First-principles data

We ran HSE06 on r2SCAN geometries on an O atom (bonded to 3 Ga; 3.76 Å from the defect) at an O vacancy (charge 0; the missing O was bonded to 2 Ga; nearest metals Ga at 1.4 Å, Ga at 1.6 Å, Ga at 2.7 Å, Ga at 3.6 Å and Ga at 3.6 Å) in Ga2O3 (amorphous) (remark: such values missed their lab check; a learned potential made the glass; the sign means little, as η is near 1) and found that its quadrupole coupling C_Q of ¹⁷O is 5.22 MHz. We ran HSE06 on r2SCAN geometries on an O atom (bonded to 2 Ga and 1 Zn; 3.07 Å from the defect) at interstitial H (charge -1; as a hydroxyl; nearest metals Zn at 2.5 Å, Ga at 2.5 Å, Ga at 2.6 Å, Ga at 2.6 Å and Ga at 2.8 Å) in amorphous ternary oxide containing gallium and zinc in a mole ratio of 5 to 1 (remark: such values missed their lab check; a learned potential made the glass; metals trap two of the electrons) and found that its quadrupole coupling C_Q of ¹⁷O is 5.15 MHz. When an O atom (bonded to 2 In, 1 Ga and 1 Zn; 3.42 Å from the defect) at interstitial H (charge -1; as a hydroxyl; nearest metals Zn at 2.4 Å, In at 2.5 Å, Zn at 2.7 Å, In at 2.8 Å and In at 3.0 Å) in amorphous In-Ga-Zn oxide (In:Ga:Zn = 4:1:1) is calculated with LAK on r2SCAN geometries (remark: such values missed their lab check; a learned potential made the glass; it may ionize in a larger cell; metals trap two of the electrons, and in HSE06 such forms are almost never as stable as charge +1), the quadrupole coupling C_Q of ¹⁷O is 2.38 MHz. We ran LAK on r2SCAN geometries on an O atom (bonded to 1 In and 3 Zn; 2.54 Å from the defect) at interstitial H (charge -1; as a hydroxyl; nearest metals Zn at 2.3 Å, Zn at 2.4 Å, Zn at 2.5 Å, In at 2.5 Å and Zn at 2.8 Å) in a-In–Ga–Zn–O with cation ratio In:Ga:Zn = 5:1:6 (remark: such values missed their lab check; a learned potential made the glass; it may ionize in a larger cell; metals trap two of the electrons, and in HSE06 such forms are almost never as stable as charge +1) and found that its quadrupole coupling C_Q of ¹⁷O is -1.68 MHz. We ran r2SCAN with semicore states on an O atom (bonded to 3 Ga at 1.80 to 1.97 Å) in amorphous ternary oxide containing gallium and zinc in a mole ratio of 2 to 1 (non-defective cell, melt-quench realization 5) (remark: such values missed their lab check; a learned potential made the glass) and found that its quadrupole coupling C_Q of ¹⁷O is 5.84 MHz. We ran HSE06 on r2SCAN geometries on an O atom (bonded to 2 In and 2 Ga; 3.02 Å from the defect) at an O vacancy (charge 0; the missing O was bonded to 1 In and 2 Ga; nearest metals In at 1.5 Å, Ga at 1.6 Å, Ga at 2.4 Å, Zn at 2.7 Å and In at 3.4 Å) in amorphous In-Ga-Zn oxide (In:Ga:Zn = 3:1:1) (remark: such values missed their lab check; a learned potential made the glass) and found that its quadrupole coupling C_Q of ¹⁷O is 3.33 MHz. When an O atom (bonded to 1 Ga and 2 Zn; 1.60 Å from the defect) at interstitial H (charge +1; as a hydroxyl; nearest metals Zn at 2.2 Å, Ga at 2.5 Å, Zn at 2.5 Å, Zn at 2.9 Å and Ga at 3.0 Å) in amorphous ternary oxide containing gallium and zinc in a mole ratio of 1 to 2 is calculated with LAK on r2SCAN geometries (remark: such values missed their lab check; a learned potential made the glass), the quadrupole coupling C_Q of ¹⁷O is 3.06 MHz. When an O atom (bonded to 3 In and 1 Ga; to 2 In and 1 Ga without the defect; 3.56 Å from the defect) at interstitial H (charge -1; as a hydroxyl; nearest metals Ga at 2.5 Å, In at 2.7 Å, In at 2.8 Å, In at 3.0 Å and In at 3.1 Å) in amorphous ternary oxide containing indium and gallium in a mole ratio of 2 to 1 is calculated with DFT-r2SCAN (remark: such values missed their lab check; a learned potential made the glass; it may ionize in a larger cell; metals trap two of the electrons, and in HSE06 such forms are almost never as stable as charge +1; includes a lasting rearrangement of the glass), the quadrupole coupling C_Q of ¹⁷O is 3.05 MHz and the field-gradient asymmetry η is 0.72. We ran LAK on r2SCAN geometries on an O atom (bonded to 3 Ga at 1.81 to 1.93 Å) in amorphous ternary oxide containing indium and gallium in a mole ratio of 1 to 5 (non-defective cell, melt-quench realization 8) (remark: such values missed their lab check; a learned potential made the glass) and found that its quadrupole coupling C_Q of ¹⁷O is 5.19 MHz. We ran HSE06 on r2SCAN geometries on an O atom (bonded to 1 In and 2 Zn; to 1 In and 3 Zn without the defect; 3.88 Å from the defect) at interstitial H (charge +1; as a hydroxyl; nearest metals Zn at 2.4 Å, Zn at 2.5 Å, Zn at 2.5 Å, In at 2.6 Å and Zn at 2.6 Å) in amorphous In-Zn oxide (In:Zn = 1:2) (remark: such values missed their lab check; a learned potential made the glass) and found that its quadrupole coupling C_Q of ¹⁷O is 3.99 MHz. We ran r2SCAN with semicore states on an O atom (bonded to 2 Ga and 1 Zn at 1.80 to 1.94 Å) in a-In–Ga–Zn–O with cation ratio In:Ga:Zn = 1:4:1 (non-defective cell, melt-quench realization 6) (remark: such values missed their lab check; a learned potential made the glass) and found that its quadrupole coupling C_Q of ¹⁷O is 4.36 MHz. When an O atom (bonded to 2 In and 2 Zn; 2.89 Å from the defect) at interstitial H (charge -1; as a hydroxyl; nearest metals Zn at 2.1 Å, Zn at 2.4 Å, In at 2.7 Å, In at 2.8 Å and In at 2.9 Å) in amorphous ternary oxide containing indium and zinc in a mole ratio of 2 to 1 is calculated with DFT-r2SCAN (remark: such values missed their lab check; a learned potential made the glass; it may ionize in a larger cell; metals trap two of the electrons, and in HSE06 such forms are almost never as stable as charge +1), the quadrupole coupling C_Q of ¹⁷O is -1.74 MHz and the field-gradient asymmetry η is 0.50. When an O atom (bonded to 1 In and 3 Zn at 1.94 to 2.12 Å) in amorphous ternary oxide containing indium and zinc in a mole ratio of 1 to 5 (non-defective cell, melt-quench realization 6) is calculated with r2SCAN with semicore states (remark: such values missed their lab check; a learned potential made the glass), the quadrupole coupling C_Q of ¹⁷O is 2.14 MHz. We ran r2SCAN with semicore states on an O atom (bonded to 2 Ga and 1 Zn at 1.82 to 2.05 Å) in amorphous ternary oxide containing gallium and zinc in a mole ratio of 1 to 1 (non-defective cell, melt-quench realization 5) (remark: such values missed their lab check; a learned potential made the glass) and found that its quadrupole coupling C_Q of ¹⁷O is 5.46 MHz. We ran DFT-r2SCAN on an O atom (bonded to 2 In and 1 Ga; 2.87 Å from the defect) at an O vacancy with one H 2.6 Å away (charge -1; as H on metal; the missing O was bonded to 2 In and 1 Ga; the metals nearest to the vacant site are Ga at 1.6 Å, In at 1.9 Å, In at 2.0 Å, Ga at 3.6 Å and In at 3.7 Å) in amorphous ternary oxide containing indium and gallium in a mole ratio of 1 to 1 (remark: such values missed their lab check; a learned potential made the glass; metals trap two of the electrons, and in HSE06 such forms are almost never as stable as charge +1) and found that its quadrupole coupling C_Q of ¹⁷O is 4.68 MHz and its field-gradient asymmetry η is 0.50. We ran r2SCAN with semicore states on an O atom (bonded to 1 Ga and 3 Zn at 1.87 to 2.14 Å) in amorphous ternary oxide containing gallium and zinc in a mole ratio of 1 to 5 (non-defective cell, melt-quench realization 5) (remark: such values missed their lab check; a learned potential made the glass) and found that its quadrupole coupling C_Q of ¹⁷O is 2.31 MHz.